We ran ωB97M-V/SMD//B3LYP-D4 on the wet-chemical oxidation of silicon by an aqueous HF/H₂O₂ mixture as modeled at the Si-Si bond of the Si(SiH₃)₃-SiH₃ cluster (3 further explicit waters, etchant at 1 mol/L, its parts already together, multistep oxidation) (remark: this method missed its lab check) and found that its electronic energy ΔE of the prereaction complex referenced to the free reactants is -18.3 kJ/mol, its electronic energy of TS1 (Si–F bond formation and 2 H transfers) relative to the separated reactants is 27.6 kJ/mol, its electronic energy of the first intermediate relative to the separated reactants (with the bond whole) is 18.0 kJ/mol, its relative electronic energy of TS2 (Si–Si scission, separated reactants = 0) is 27.6 kJ/mol, its electronic energy of the second intermediate relative to the separated reactants (with the bond broken and nothing in its place) is 12.9 kJ/mol and its electronic energy of the third transition state relative to the separated reactants (Si-O forms, O-O breaks and H transfer) is 68.8 kJ/mol.

We ran ωB97M-V/SMD//B3LYP-D4 on SiH₂(GeH₃)–OH + H2O (aqueous Si–O cleavage assisted by H₃PO₄, SiGe cluster model) (3 further explicit waters, etchant at 1 mol/L, associative path) (remark: this method missed its lab check) and found that its electronic energy ΔE of the prereaction complex referenced to the free reactants is -39.6 kJ/mol, its electronic energy of the first transition state (Si–O bond formation with hydrogen transfer) with respect to the isolated reactants is 2.7 kJ/mol, its electronic energy of the adduct intermediate relative to the separated reactants is -7.1 kJ/mol, its ΔE(TS2, Si–O cleavage + H transfer) vs. separated reactants is -1.5 kJ/mol and its electronic energy change from the isolated reactants to the product complex is -40.4 kJ/mol.